DFT results

Q: What does RPBE at r2SCAN's lattice give for the Si-N pair (Si_In–N_P) in zinc-blende InP (space group F4̄3m, #216) (charge +1, C3v symmetry, local vibrational mode: the highest of 6, mainly a stretch of Si-N)?
A: The ω_harm (64-site cell, 1 k-point) is 623 cm^-1.

Task: estimate the DFT (r2SCAN) result for the H-C pair (Hᵢ–C_O) in hafnium zirconium oxide (HfZrO₄) (space group Pc, #7) (O position, neighbour shell 1 Hf + 2 Zr averaging 2.11 Å, spin moment 0 μB at q = +3, 1 μB at q = +2, metastable at q = +2) (remark: it has rearranged away from the named sites; one charge is never the lowest (negative U); from an extrapolated curve; such barriers missed their lab check, and real ones can be far lower).
Answer: classical activation energy for electron capture at charge +3, from the CC diagram 0.02 eV and electron capture barrier from Marcus theory (initial charge state +3) 0.00 eV

Task: estimate the RPBE ΔSCF on r2SCAN+rVV10 geometries result for a C atom (bonded to 3 H and N; one of 2 alike) of intact adsorbed 1,3-dimethylimidazol-2-ylidene on adsorbate-free Co(0001) (surface coverage 1.19 nm⁻²) (remark: not checked against measurements; the hole is probably overscreened in this small cell).
Answer: core-level C 1s binding-energy shift (relative to C bonded to 3 H and N in gaseous IMe, after adding the adsorbate-free surface's work function) -0.96 eV

Q: What does r2SCAN+rVV10 on rescaled r2SCAN geometries give for I at a vacancy trap on the Si sublattice of ruthenium silicide (RuSi) (space group Pm3̄m, #221) (remark: not checked against measurements; the small cell strains the interstitial, raising its energy)?
A: The log10 of the vacancy concentration per host atom required to trap 50% of the I at 100 °C is -86.5, the log10 of the vacancy concentration per host atom required to trap 50% of the I at 400 °C is -47.4 and the log10 of the vacancy concentration per host atom required to trap 50% of the I at 800 °C is -29.3.

Q: What does DFT (r2SCAN) give for an O atom (bonded to 3 In and 1 Zn at 2.03 to 2.19 Å) in amorphous InZnO_x (In/Zn = 2/1) (undefected host, quenched structure no. 6) (remark: such values missed their lab check; a learned potential made the glass)?
A: The ¹⁷O quadrupolar coupling constant C_Q is 1.23 MHz and the asymmetry parameter η of the electric field gradient tensor is 0.69.

Task: estimate the HISS result for a near-interfacial O_i defect in the a-HfO₂/single-layer MoS₂ heterostructure (0.4 Å into the monolayer MoS2 from interface 1, bonded to 3 Hf at charge +1, bonded to 3 Hf at charge -2) (remark: one site in one model; one charge is only metastable; includes a wider rearrangement of the stack; the defect moves or rebonds away from this site; not converged with the cell's size; its depth differs with its charge; the same calculation in HSE06 missed its lab check).
Answer: ε(0/-1) − E_VBM (monolayer MoS₂) 3.17 eV

Task: estimate the PBEsol on rescaled r2SCAN geometries result for a substrate-free layer, 0.64 nm thick, parallel to the (112̄0) plane of Al-Ir compound Al₃Ir (space group P6₃/mmc, #194) (3-layer slab at 300 K, current in the [11̄00] direction) (remark: not checked against measurements).
Answer: ballistic conductance per unit width for a Fermi level shift of -0.2 eV 3.80 G₀/nm, ballistic conductance per unit width for a Fermi level shift of -0.1 eV 4.47 G₀/nm, ballistic conductance per unit width for a Fermi level shift of +0.1 eV 4.18 G₀/nm and ballistic conductance per unit width for a Fermi level shift of +0.2 eV 3.86 G₀/nm

Task: estimate the rev-vdW-DF2 on r2SCAN+rVV10 geometries result for one Kr atom in glassy Y₂Si₂O₇ (most favorable site in one cell, center to nearest glass atom 2.58 Å before insertion, shortest contact after insertion 2.79 Å for Kr–O) (remark: not checked against measurements; a learned potential made the glass).
Answer: gas insertion energy E_ins (w.r.t. the free gas, negative for binding) 0.70 eV

Task: estimate the r2SCAN+rVV10 result for the reaction CaBr* + F* + HBr(g) → CaBr2* + HF(g) at a top Ca atom (originally bonded to 7 F) on (111) surface of CaF₂ (periodic surface cell, 1.52 nm² in area) (remark: not checked against measurements; a state may be metastable).
Answer: reaction energy of the ligand's uptake -0.13 eV

Q: What does ωB97M-V/C-PCM//B3LYP-D4 give for the breaking of the P–O linkage by HF in water for phosphosilicate glass modeled as the PO(OH)₂-OPO(OH)₂ cluster (3 extra explicit H2O, [etchant] = 1 M, associative pathway) (remark: this method missed its lab check)?
A: The Gibbs free energy of the product complex relative to the separated reactants at 25 °C is -46.6 kJ/mol.

Q: What does r2SCAN+rVV10 give for the ligand transfer F* + Al(C2H5)3 → C2H5* + AlF(C2H5)2, which hands C2H5 to a top Zr atom (originally bonded to 6 F) on β-ZrF₄(100) surface (periodic surface cell, 1.54 nm² in area) (remark: not checked against measurements)?
A: The adsorption energy before reaction (negative if bound) is -1.05 eV, the reaction energy with products still adsorbed, relative to the separated reactants is -1.93 eV and the energy of reaction from isolated reactants to desorbed products, with the surface in its most stable structure found is -0.14 eV.

Task: estimate the r2SCAN+rVV10 result for one H2 molecule in amorphous GeSe (at one cell's lowest site, centred 3.35 Å from the nearest atom of the undisturbed glass, closest contact H to Se 3.09 Å, at rest) (remark: a learned potential made the glass).
Answer: ω_harm of the guest (highest mode, fixed host) 4330 cm^-1, 2nd highest harmonic eigenfrequency of the guest with the glass immobilised 240 cm^-1, 3rd largest harmonic wavenumber of the guest species with the host immobilized 190 cm^-1 and 4th highest harmonic frequency of the guest (host atoms fixed) 140 cm^-1